Zn₂InPN₄ (space group Pmn2₁)
functional: r²SCAN
unit-cell parameter a: 6.389 angstrom
b: 5.513 angstrom
cell parameter along the c axis: 5.226 angstrom
density ρ: 6.000 g/cm³
mean distance to the closest neighbouring atom: 1.808 angstrom
mean interatomic distance between zinc and its 4 nearest neighbouring atoms: 2.032 angstrom

Rb₃GaP₂O₈ (space group C2/m)
functional: MACE-MPA-0 (machine-learned potential)
remark: without LO-TO splitting
highest phonon wavenumber at q = 0 (without LO–TO splitting): 1045 cm⁻¹

Al₂Se₅ (space group I4/m), uniaxial strain ε = +2% along [100]
functional: PET-MAD-S 1.6 (machine-learned potential)
mean atomic volume: 25.8 Å3/atom

Ta4Pt (space group R-3m)
functional: AM05
mean atomic volume: 17.0 Å3/atom